formula; symmetry; method; formation enthalpy [eV per atom]
Ag4Zn2Si2Se3S5; P1, No. 1; PET-OMat-S+D3(BJ) (machine-learned potential); -0.5